## beta-Si3N4, substitutional B on the Si site neighboring an interstitial H atom (B(Si)–H(i)), N↑ − N↓ equivalent to 0 μB at q = 0 and 1 μB at q = -1, higher-lying local minimum at q = 0
r2SCAN + one-dimensional multiphonon theory with HSE06 coupling results
remark: a lower electronic state was found; one charge is never the lowest (negative U); one vibration describes it poorly; from an extrapolated curve; such values missed their lab check badly, and real capture can be far faster
σ_n(T = 300 K) for direct multiphonon capture of an electron at a defect of charge 0: 1.7e-20 cm²

## monoclinic HfO2, substitutional Mn on the Hf site (Mn(Hf)), spin state with total moment 4 μB for defect charge +1 and 3 μB for defect charge 0
HSE06 + one-dimensional multiphonon theory results
remark: the spin is unsure; the host also self-traps holes; from an extrapolated curve; other routes probably dominate; such values missed their lab check badly, and real capture can be far faster
direct nonradiative multiphonon hole capture cross section at room temperature, initial charge state 0: 9.1e-18 cm²
direct nonradiative multiphonon hole capture cross section at T = 150 K, initial charge state 0: 8.1e-18 cm²
direct nonradiative multiphonon hole capture cross section at T = 450 K, initial charge state 0: 9.9e-18 cm²
C_p (300 K, direct multiphonon capture, defect charge q = 0 before capture): 6e-11 cm³/s
E_a of the hole-capture cross-section σ_p(T) around 300 K (initial charge state q = 0): 0.01 eV

## 4H-SiC (No. 186), substitutional Ca on the Si site (Ca(Si)), at a cubic (k) Si lattice site, total spin moment 1 μB in the -1 charge state and 0 μB in the -2 charge state
HSE06 + one-dimensional multiphonon theory results
remark: other routes probably dominate; such values missed their lab check badly, and real capture can be far faster
σ_n(T = 300 K) for direct multiphonon capture of an electron at a defect of charge -1: 2.6e-22 cm²
σ_n(T = 150 K) for direct multiphonon capture of an electron at a defect of charge -1: 2.7e-23 cm²
σ_n(T = 450 K) for direct multiphonon capture of an electron at a defect of charge -1: 1.6e-21 cm²
C_n (300 K, direct multiphonon capture, defect charge q = -1 before capture): 5.1e-15 cm³/s
E_a of the electron capture cross section around 300 K, defect initially in charge state -1: 0.10 eV

## InGaZnO4 (P2/m), vacancy of O next to a vacancy of O, with its cations ordered, on the O site with 3 In + 1 Zn neighbours at a mean 2.12 Å and the O site with 3 In + 1 Zn neighbours at a mean 2.12 Å, net spin 1 μB at charge +1 and 0 μB at charge 0, in a metastable form at charge 0
r2SCAN + one-dimensional multiphonon theory with HSE06 coupling results
remark: one charge is never the lowest (negative U); one charge would lose its carrier to a band; other routes probably dominate; such values missed their lab check badly, and real capture can be far faster
σ_n(T = 300 K) for direct multiphonon capture of an electron at a defect of charge +1: 5.6e-22 cm²
direct nonradiative multiphonon hole capture cross section at room temperature, initial charge state 0: 2.8e-21 cm²

## α-quartz SiO2 (P3221), interstitial K, net spin 1 μB at charge 0 and 0 μB at charge -1, in a metastable form at charge 0
DD-r2SCAN + one-dimensional multiphonon theory with HSE06 coupling results
remark: one charge is never the lowest (negative U); near or past the s-wave limit, so it only shows fast capture; depends on where the coupling is taken; such values missed their lab check badly, and real capture can be far faster
σ_n(T = 300 K) for direct multiphonon capture of an electron at a defect of charge 0: 3.9e-16 cm²

## wurtzite GaN, substitutional Mn on the Ga site neighboring a Ga monovacancy (Mn(Ga)–V(Ga)), spin state with total moment 5 μB for defect charge 0 and 4 μB for defect charge -1
r2SCAN + one-dimensional multiphonon theory with HSE06 coupling results
remark: the spin is unsure; a lower electronic state was found; from an extrapolated curve; such values missed their lab check badly, and real capture can be far faster
σ_n(T = 300 K) for direct multiphonon capture of an electron at a defect of charge 0: 6.8e-24 cm²

## diamond cubic Si (No. 227), Zn at a substitutional site neighboring an interstitial Ni atom (Zn(Si)–Ni(i)), spin state with total moment 2 μB for defect charge 0 and 1 μB for defect charge -1
HSE06 + one-dimensional multiphonon theory results
remark: the spin is unsure; from an extrapolated curve; other routes probably dominate; such values missed their lab check badly, and real capture can be far faster
σ_n(T = 300 K) for direct multiphonon capture of an electron at a defect of charge 0: 2.1e-22 cm²
σ_n(T = 450 K) for direct multiphonon capture of an electron at a defect of charge 0: 7.8e-21 cm²
C_n (300 K, direct multiphonon capture, defect charge q = 0 before capture): 4.4e-15 cm³/s
E_a of the electron capture cross section around 300 K, defect initially in charge state 0: 0.24 eV